Computed values

La5In [P4/mmm, no. 123]
functional: r²SCAN
computed energy band gap: 0.00 eV

PbSnZn2Te4 [I-4, no. 82]
functional: HSE
computed energy band gap: 0.91 eV

MnZn3Te4 [P-42m, no. 111]
functional: HISS
computed energy band gap: 2.63 eV

LuCoPO [P4/nmm, no. 129], (001) plane strained biaxially by +1.5%
functional: r2SCAN+SOC
computed energy band gap: 0.00 eV